| Formula | Symmetry | System | Method | Result |
|---|---|---|---|---|
| Sb2Te2S | R-3m | - | hybrid DFT (HSE06) | calculated smallest direct gap 0.34 eV; calculated Eg^SOC 0.00 eV |
| tetragonal VCoMg30O32 | P4/mmm, no. 123 | - | r²SCAN+U | bulk modulus B 168 GPa |
| rhombohedral Zn16Pr2Li | R3m, no. 160 | (01-12) surface plane | DFT (r2SCAN) | E_surf 1.22 J/m2 |
| spinel MgLu2Se4 | - | - | r²SCAN+rVV10 | theoretical density 6.18 g/cc; energy relative to competing phases -2 meV/atom; E_coh 5.03 eV/atom |
| cubic Pt2Li | Fd-3m, no. 227 | - | DFT (r2SCAN) | ΔHf -0.47 eV/atom |
| orthorhombic Al5Cu7Mg | Imm2, no. 44 | - | DFT (r2SCAN) | magnetization M 0.00 μ_B/atom |
| CaPdAl | Pbcm | - | DFT (r2SCAN) | ΔHf -0.76 eV/atom |
| tetragonal IrMnO4 | I41md, no. 109 | - | DFT (r2SCAN) | V/N 9.9 Å³ per atom |
| rhombohedral YCrB2O6 | R-3, no. 148 | neutral Cr vacancy (VCr) | DFT (r2SCAN) | vacancy-induced Δμ_tot 3.07 Bohr magnetons |
| tetragonal BiPd8 | I4/mmm, no. 139 | - | DFT (r2SCAN) | magnetization M 0.00 μ_B/atom |
| rhombohedral Sr2CaP2O8 | R-3m, no. 166 | - | hybrid DFT (HSE06) | calculated smallest direct gap 7.58 eV; calculated Eg^SOC 7.41 eV |
| ZrPtGe2 | P4/nmm | (113) surface | DFT (r2SCAN) | E_surf 1.39 J/m2 |